Calculated properties

r2SCAN on r2SCAN+rVV10 geometries run on bare (010)-oriented β-Ga2O3 surface, surface Ga atom (bonded to 5 O; 1.7 Å below the adsorbate-free surface's top heavy atom) beside intact adsorbed HfCl4, surface coverage 0.73 nm⁻² (remark: the surface is metastable, as it has a lower form; at best metastable, as a reacted form is lower; a bond of the surface opens) finished: ground-state q_Bader(Ga) = 1.95 e, Bader charge on core-ionised Ga, counting the hole's positive charge = 2.33 e